Ba7Ir2O13 (P1) by r2SCAN -> G 30 GPa, E 77 GPa
In8Ag8AsTe7S7At (P1, no. 1) by r2SCAN -> G 13 GPa, E 37 GPa